Simulation summary

With r2SCAN+rVV10, we obtain for a Cl atom (in Cl3Zr; bonded to Zr; one of 2 alike) of the adsorbed product of the step O-H* + ZrCl4 → O-ZrCl3* + HCl on OH-terminated amorphous HfO$_2$ (6.7 OH nm⁻²) (coverage 0.84 per nm²) (remark: one small patch, and a learned potential made the glass; the product may have lower forms) a Cl–Zr bond length of 2.37 angstrom and a height relative to the topmost heavy atom of the surface before adsorption of 2.6 angstrom.